amorphous Ga2O3, Ga atom (bonded to 5 O; 3.34 Å from the defect) at an O vacancy (charge +2; the missing O was bonded to 4 Ga; nearest metals Ga at 2.1 Å, Ga at 2.2 Å, Ga at 2.3 Å, Ga at 2.4 Å and Ga at 3.3 Å) by r2SCAN meta-GGA (remark: such values missed their lab check; a learned potential made the glass) -> gallium-71 quadrupolar coupling C_Q -18.5 MHz, EFG asymmetry parameter η 0.63
amorphous Ga-Zn-O with Ga:Zn = 5:1, Ga atom (bonded to 4 O; to 5 O without the defect; 3.65 Å from the defect) at an O vacancy holding one H (charge +1; as H on metal; the missing O was bonded to 3 Ga; nearest metals Ga at 1.8 Å, Ga at 2.0 Å, Ga at 2.0 Å, Zn at 3.2 Å and Ga at 3.4 Å) by HSE06 on r2SCAN geometries (remark: such values missed their lab check; a learned potential made the glass; includes a lasting rearrangement of the glass; the sign means little, as η is near 1) -> gallium-71 quadrupolar coupling C_Q -14.3 MHz
In-Ga-Zn oxide (amorphous, 3:1:1 metal atomic ratio), Ga atom (neighbours O at 1.86, 1.90, 1.97 and 2.03 Å; H at 1.67 Å; nearest metal Zn at 2.94 Å; 1.67 Å from the defect) at an O vacancy holding two H (charge +2; as one H on metal and a hydroxyl; the missing O was bonded to 3 In and 1 Ga; nearest metals Ga at 1.7 Å, In at 2.3 Å, In at 2.6 Å, In at 2.9 Å and In at 3.3 Å) by HSE06 on r2SCAN geometries (remark: such values missed their lab check; a learned potential made the glass) -> gallium-71 quadrupolar coupling C_Q -8.0 MHz, EFG asymmetry parameter η 0.23
amorphous InGaZnO4 (a-InGaZnO4), Ga atom (bonded to 4 O; 2.24 Å from the defect) at an O vacancy holding one H (charge +1; as H on metal; the missing O was bonded to 3 In and 1 Ga; nearest metals In at 2.1 Å, In at 2.2 Å, Ga at 2.3 Å, In at 2.3 Å and Ga at 3.3 Å) by LAK on r2SCAN geometries (remark: such values missed their lab check; a learned potential made the glass) -> gallium-71 quadrupolar coupling C_Q -23.7 MHz
In-Ga-Zn oxide (amorphous, 1:3:6 metal atomic ratio), Ga atom (bonded to 4 O at 1.77 to 1.90 Å), sample 4, generated by quenching, no defect introduced by HSE06 on r2SCAN geometries (remark: such values missed their lab check; a learned potential made the glass) -> gallium-71 quadrupolar coupling C_Q -16.2 MHz
In-Ga-Zn oxide (amorphous, 1:3:2 metal atomic ratio), Ga atom (bonded to 5 O; to 4 O without the defect; 3.53 Å from the defect) at interstitial H (charge -1; as H on metal; nearest metals In at 1.8 Å, Zn at 2.2 Å, Zn at 2.9 Å, Zn at 2.9 Å and Ga at 3.1 Å) by LAK on r2SCAN geometries (remark: such values missed their lab check; a learned potential made the glass; usually not the lowest form at this charge; includes a lasting rearrangement of the glass; the sign means little, as η is near 1) -> gallium-71 quadrupolar coupling C_Q -20.2 MHz
amorphous In-Ga-O with In:Ga = 2:1, Ga atom (with a share of the trapped electrons; neighbours O at 1.84, 1.90 and 1.96 Å; nearest metal In at 2.68 Å; 4.01 Å from the defect) at interstitial H (charge -1; as a hydroxyl; nearest metals In at 2.5 Å, Ga at 2.5 Å, In at 2.6 Å, In at 2.6 Å and In at 2.9 Å) by r2SCAN meta-GGA (remark: such values missed their lab check; a learned potential made the glass; it may ionize in a larger cell; metals trap two of the electrons, and in HSE06 such forms are almost never as stable as charge +1; includes a lasting rearrangement of the glass; the sign means little, as η is near 1) -> gallium-71 quadrupolar coupling C_Q -15.4 MHz, EFG asymmetry parameter η 0.90
amorphous In-Ga-O with In:Ga = 1:5, Ga atom (bonded to 6 O at 1.85 to 2.10 Å), sample 1, generated by quenching, no defect introduced by HSE06 on r2SCAN geometries (remark: such values missed their lab check; a learned potential made the glass) -> gallium-71 quadrupolar coupling C_Q -19.4 MHz